compound & case & functional & remark & result \\
\hline
reaction Rh(MeCp)(chd)* → Rh(cyclo[C(CH2)CHCHCHCH])(chd)* + H* on Rh(211) precovered with 7.9 NH per nm² & 1.78 nm² cell, chd: 1,3-cyclohexadiene & harmonic transition-state theory on rev-vdW-DF2 & this method missed its lab check on clean surfaces' barriers; may be too fast, as any rise to the separated fragments isn't counted & log10 of the forward rate constant in s⁻¹ (200 °C) -3.2; log10 of the forward rate constant in s⁻¹ (300 °C) -0.6; log10 of the forward rate constant in s⁻¹ (400 °C) 1.2; log10 of the reaction probability per collision from the gas (300 °C, if the layer doesn't block it) -9.9 \\
reaction Ir(EtCp)(chd)* + O* → Ir(EtCp)* + cyclo[CH(O)CHCH2CH2CHCH]* on Ir(111) precovered with 5.0 O per nm² & 1.61 nm² cell, chd: 1,3-cyclohexadiene & harmonic transition-state theory on optB88-vdW//rev-vdW-DF2 & the same calculation in rev-vdW-DF2 missed its lab check on clean surfaces' barriers; an adsorbed state may be short-lived; the barrier may be too high, as the path starts above the reactants' lowest state; a lower path, on which other bonds change too, may exist; the barrier may be too low, as DFT didn't follow the whole path; the path may rise further; only an estimate, as no saddle converged; may be too fast, as any rise to the separated fragments isn't counted & log10 of the forward rate constant in s⁻¹ (200 °C, per site at unit coverages) -11.9; log10 of the forward rate constant in s⁻¹ (300 °C, per site at unit coverages) -7.5; log10 of the forward rate constant in s⁻¹ (400 °C, per site at unit coverages) -4.4 \\
decomposition of adsorbed Mo(C$_{6}$H$_{6}$)$_{2}$ to adsorbed Mo(C$_{6}$H$_{6}$) and adsorbed C$_{6}$H$_{6}$ on Mo(321) with 10.8 preadsorbed H atoms per nm² & supercell area of 1.67 nm² & harmonic transition-state theory on r2SCAN+rVV10//rev-vdW-DF2 & the same calculation in rev-vdW-DF2 missed its lab check on clean surfaces' barriers; an adsorbate's ring lies on the surface, and has nearly left its metal; no saddle, and the path may rise further; may be too fast, as any rise to the separated fragments isn't counted & log10 of the forward rate constant in s⁻¹ (200 °C) 8.9; log10 of the forward rate constant in s⁻¹ (300 °C) 9.6; log10 of the forward rate constant in s⁻¹ (400 °C) 10.2 \\
the reaction CH3OH* → CH2OH* + H* on Ru(0001) precovered with 1.3 dmpd per nm² & 1.59 nm² cell, dmpd: 2,4-dimethylpentadienyl & harmonic transition-state theory on RPBE//rev-vdW-DF2 & - & log10 of the forward rate constant in s⁻¹ (200 °C) 4.5; log10 of the forward rate constant in s⁻¹ (300 °C) 5.8; log10 of the forward rate constant in s⁻¹ (400 °C) 6.8; log10 of the backward rate constant in s⁻¹ (300 °C, per site at unit coverages) 6.0 \\